{"formula": "Ni2Si", "sg": "#62", "case": "tin interstitial (Sn_i)", "xc": "r2SCAN", "remark": "not checked against measurements; it pushes an atom of Si off its site", "Sn defect formation energy (reference: elemental bulk Sn) [eV]": 5.16}
{"formula": "amorphous InGaZnO4 (cooled at 270 K/ps)", "case": "O atom (bonded to 1 In and 2 Ga; 3.90 Å from the defect) at an O vacancy with one H 3.5 Å away (charge -1; as H on metal; the missing O was bonded to 1 In and 3 Zn; the metals nearest to the vacant site are In at 1.6 Å, In at 1.8 Å, Zn at 2.0 Å, Zn at 3.6 Å and In at 3.9 Å)", "xc": "LAK on r2SCAN geometries", "remark": "such values missed their lab check; a learned potential made the glass; metals trap two of the electrons, and in HSE06 such forms are almost never as stable as charge +1; includes a lasting rearrangement of the glass", "¹⁷O quadrupolar coupling constant C_Q [MHz]": 5.15}
{"formula": "C", "sg": "#227", "case": "substitutional vanadium, charge 0, spin 1/2, about D2d symmetry, nucleus: C with 4 C at 1.50 to 1.56 Å, 2.58 Å from the atom with the most spin, mean of 8 alike", "xc": "HSE06", "isotropic ¹³C hyperfine coupling constant [MHz]": 22.4, "b(¹³C) (where A∥ = a + 2b) [MHz]": 1.84, "spin density integrated over the atom's Voronoi cell [electrons]": 0.012, "local s-channel spin population (PAW-sphere projection) [electrons]": 0.003, "atomic p spin population ρp (PAW sphere) [electrons]": 0.007}
{"formula": "the reaction Ni(tmeda)Cl2(g) + SiH4(g) → Ni(s) + tmeda(g) + SiCl2(g) + 2 H2(g)", "case": "tmeda: tetramethylethylenediamine", "xc": "optB88-vdW//rev-vdW-DF2", "remark": "this method missed its lab check, putting depositions too far uphill", "E_elec(products) − E_elec(reactants) [eV]": 0.58, "ΔrG at 200 °C, pi = 1 bar for every gas [eV]": -1.09, "ΔrG at 300 °C, pi = 1 bar for every gas [eV]": -1.39, "ΔrG at 400 °C, pi = 1 bar for every gas [eV]": -1.70}